Calculated properties

* PtCu2Ag5 [P4/mmm]: r²SCAN formation energy 0.04 eV/atom
* SrCu$_2$GeSe$_2$S$_2$ [P3$_1$21]: derived from a search for surface states (r²SCAN) share of the crystal's semilocal gap that the face keeps 99 %
* CuMg$_{24}$Cd$_7$O$_{31}$F [Cm], (010)-oriented surface: r²SCAN surface energy 1.40 J/m2
* Ag$_2$MgHf$_3$Se$_8$ [R-3m], (0001)-oriented surface: r²SCAN ionization potential 4.95 eV